DFT results

## Ga2AlN3 (Imm2, orthorhombic), point defect Sn_Ga, 10% Sn doping
r2SCAN results
lattice constant a: 3.183 Å
lattice constant b: 9.555 Å
lattice constant c: 4.498 Å
mean distance from the doped site to its 4 nearest neighbours: 2.103 Å
change in volume per atom: 3.163 %

## CrSiTe3 (R-3), sheet, 2 layers
r2SCAN+rVV10 results
electron affinity: 4.57 eV

## PbCdSSe (P3m1, trigonal), (11-20) surface plane, d_slab = 4.1 Å
rVV10 results
calculated band gap: 0.71 eV

## GeSi3C3Sn (R3m)
PBEsol results
bulk modulus: 139 GPa

## MnCoNi (P3m1, trigonal), (11-20) surface plane, d_slab = 3.6 Å
PBEsol results
work function: 4.25 eV

## Pb2ClI3 (P3m1), neutral H interstitial, 36-atom cell, from the pure elements
PET-OMat-S+D3(BJ) (machine-learned potential) results
defect formation energy: 1.45 eV

## BeCd3S2Se2 (P3m1, trigonal), neutral point defect S_Se (next to 3 Be and 1 Cd), 32-atom supercell
PBE0@PBE results
calculated widest gap near the Fermi level: 2.465 eV
calculated gap between filled and empty levels: 2.465 eV

## Sn2S3Se (Pm)
PET-OMat-S+D3(BJ) (machine-learned potential) results
volume: 23.5 Å³ per atom